First-principles data

reaction Mo((CH3)3CN)2(N(CH3)2)2* → Mo((CH3)3CN)(N(CH3)2)2* + (CH3)3CN* on Mo(321)
functional: rev-vdW-DF2
remark: this method missed its lab check; no saddle was found on the path
energy of the proposed path's top above the adsorbed reactant: 0.16 eV
energy of the proposed path's top relative to the gas-phase reactant: -4.45 eV

(111)-oriented SrTiO3/CaTiO3 perovskite superlattice, 1 and 3 cation planes in turn, stress-free, space group P21
functional: r²SCAN+rVV10
remark: not checked against measurements
effective coordination number of Ca: 8
largest displacement of Ca from its ideal site: 0.22 Å
mean bond length of Ti: 1.952 Å
shortest bond of Ti: 1.918 Å
effective coordination number of Ti: 6
largest displacement of Ti from its ideal site: 0.06 Å

a free-standing (001) film of 6 cation layers cut from brookite (Pbca) TiO2, indexed on a 9.2 × 5.4 × 5.1 Å cell, with 1 × (O replaced by 2 F) on each face per 50 Å² cell
functional: one-shot HSE06 on r²SCAN+rVV10 orbitals and geometries
remark: not checked against measurements; one-shot gaps come out too wide in this compound; the k-mesh can miss a band edge
electron affinity (from the bulk band edge, mean of both faces): 4.23 eV

rutile-type TiO2 with 2 substitutional Al on the Ti sublattice and 1 vacancy on the O sublattice per 16-formula-unit cell, lowest arrangement found, (101) film clamped to the lattice of IrO2, space group Cm, the ideal rutile cell's axes
functional: DFT (LDA)
remark: the same calculation in r2SCAN+rVV10 missed its lab check; the rutile cell can't hold a distortion that may lower it; functionals give different space groups; for one orientation of the dopants; the cell is polar, so this may be a frozen ferroelectric's response; r2SCAN+rVV10 missed a lab check of how strain shifts anatase's soft mode; undoped rutile TiO2 comes out much too soft
soft-mode frequency along a: 88 cm-1
soft-mode frequency along b: 88 cm-1
soft-mode frequency along c: 61 cm-1
soft-mode share of the ionic permittivity along a: 0.37
soft-mode share of the ionic permittivity along b: 0.26
soft-mode share of the ionic permittivity along c: 0.62

gas-phase dissociation Ti(C5Me5)(OMe)2 → Ti(OMe)2 + C5Me5
functional: B2GP-PLYP-D3(BJ)//ωB97X-D3(BJ)
remark: not checked against measurements
bond dissociation energy at 0 K: 4.03 eV

isolated Ru adatom at the B-type step of Ru(0001), triangular microfacet, with every third step-edge site occupied by Al
functional: transition-state theory on PBEsol
remark: the same calculation in r2SCAN+rVV10 missed its lab check on barriers; functionals disagree on its spin; the added element's arrangement is assumed
rate per path of hopping along the step's foot (25 °C): 0.092 s⁻¹
rate per path of hopping along the step's foot (100 °C): 41 s⁻¹
rate per path of hopping along the step's foot (250 °C): 44000 s⁻¹
rate per path of hopping along the step's foot (400 °C): 2.1e+06 s⁻¹

amorphous Ta2O5 with 4.7 OH per nm², H2 adsorbed on a full inhibitor layer of bis(dimethylamino)dimethylsilane (bound by SiMe2(NMe2)2 + H* → SiC4H12N* + C2H7N; 3.1 per nm²), 1.27 nm² cell
functional: rev-vdW-DF2//r²SCAN+rVV10
remark: r2SCAN+rVV10 missed its lab check on layers' densities and losses; one patch of a glass that a learned potential made; the slab has a lower form
molecular adsorption energy (negative if bound): -0.04 eV

the gas-phase dissociative ionization e⁻ + Zr(NMe2) → Zr⁺ + NMe2 + 2 e⁻
functional: ωB97M-V//ωB97X-D3(BJ)
remark: not checked against measurements; a ground state's spin is unsure; an atom's spin-orbit lowering may be too small
thermochemical threshold energy at 0 K: 9.98 eV

3C-SiC [F-43m], vacancy of Si, net spin 1 μB at charge +1 and 0 μB at charge 0
functional: DFT-r2SCAN
remark: the same atoms are lower as another defect; may be a broken-symmetry spin state; the spin is unsure; one charge would lose its carrier to a band; depends on the cell's size; this method missed its lab check
transition level above valence band (+1/0): -0.09 eV
transition level below conduction band (+1/0): 1.82 eV

hydroxylated (-111) surface of monoclinic HfO2 with 2.3 terminal and 2.3 bridging OH groups per nm², Hf atom (in C6H18HfN3; bonded to 3 N, and to 2 O of the surface) of reacted Hf(NMe2)4 (split into C6H18HfN3 (on Hf and O) and C2H7N (with H from the slab, with no bond to the surface)), coverage 0.76 per nm²
functional: HSE06 ΔSCF on r²SCAN+rVV10 geometries
remark: its lab check passed, but had no case like this; its calibration, in a metal, may not carry over; other products may be lower; less sure for a transition metal in a compound
core-level Hf 4f7/2 binding energy (from the vacuum level of the adsorbate-free surface, calibrated to one measured line): 20.57 eV

a-InGaZnO4:F_i, at a site where it rests at charge -1 as a fluoride ion, with F bonded to Ga at 2.02 Å, In at 2.22 Å, Zn at 2.29 Å, Fermi level at the conduction band minimum, against ½F2
functional: DFT-r2SCAN
remark: a learned potential made the glass; not checked against measurements; one site in one model
formation energy (charge -1): -2.80 eV

L12 ScPt3
functional: r²SCAN + Boltzmann transport with electron-phonon scattering
remark: this method missed its lab check on Hall coefficients for a constant mean free path
ordinary weak-field Hall coefficient at 295 K (negative if electron-like): 2.47 ×10⁻¹⁰ m³/C
phonon-limited Hall mobility at 295 K: 15 cm²/(V s)

amorphous In-Ga-Zn-O (In:Ga:Zn = 1:3:6), O atom (bonded to 1 Ga and 3 Zn; 3.02 Å from the defect) at interstitial H (charge -1; as H on metal; nearest metals Zn at 1.6 Å, Zn at 1.6 Å, In at 2.7 Å, Zn at 3.1 Å and Zn at 3.2 Å)
functional: DFT-r2SCAN
remark: not checked against measurements; a learned potential made the glass; usually not the lowest form at this charge; includes a lasting rearrangement of the glass; without the cell's charged background, about 0.2 eV higher per unit of positive charge; with the core hole its sign may differ
initial-state O 1s binding-energy shift (relative to its element's mean in the defect-free film): -0.19 eV
initial-state O 1s binding-energy shift (relative to the same atom without the defect): -0.03 eV

BHI⁻ + I dissociation channel of electron attachment to an isolated BHI2 molecule
functional: PBE0-D3(BJ)//ωB97X-D3(BJ)
remark: not checked against measurements
thermochemical threshold energy at 0 K: 2.55 eV

gaseous IrO, name: iridium monoxide
functional: binary-encounter-Bethe (BEB) theory on Hartree-Fock orbitals with an ωB97M-V threshold
remark: not checked against measurements; Hartree-Fock's electronic state may differ from DFT's; a ground state's spin is unsure
peak total electron-impact ionization cross section: 7.27 Å²
electron energy at the peak of the ionization cross section: 79 eV

gaseous HCl, name: hydrogen chloride
functional: r²SCAN-D4//ωB97X-D3(BJ)
remark: not checked against measurements
adiabatic ionization energy: 12.61 eV